Simulation summary

1. a free-standing (010) film of 6 cation layers cut from monoclinic (P21/c) HfO2, with 1 HCl taken up on each face per 26 Å² cell: r2SCAN+rVV10 (remark: the same calculation in HSE06 missed its lab check; sensitive to the arrangement of H; the k-mesh can miss a band edge) ionisation energy (from the bulk band edge, mean of both faces) 8.36 eV
2. a free-standing (100) film of 6 cation layers cut from rock salt (Fm-3m) ZnO, bare: r2SCAN+rVV10 (remark: the same calculation in HSE06 missed its lab check; the k-mesh can miss a band edge) ionisation energy (from the bulk band edge, mean of both faces) 5.30 eV
3. a free-standing (011) film of 3 cation layers cut from monoclinic (P21/c) ZrO2, bare: r2SCAN+rVV10 (remark: the same calculation in HSE06 missed its lab check; the k-mesh can miss a band edge) ionisation energy (from the bulk band edge, face with the higher vacuum level) 7.08 eV, ionisation energy (from the bulk band edge, face with the lower vacuum level) 6.43 eV
4. (010) slab in vacuum with 3 cation layers cleaved from bulk θ-Al₂O₃ (space group C2/m), indexed on a 11.8 × 2.9 × 5.6 Å cell, bare: HSE06 on r2SCAN+rVV10 geometries (remark: not checked against measurements; the film left that phase as it relaxed, and what it became depends on the search; the k-mesh can miss a band edge) ionisation energy (mean of both faces) 8.67 eV, electron affinity (mean of both faces) 3.07 eV, computed band gap (counting any surface states) 5.60 eV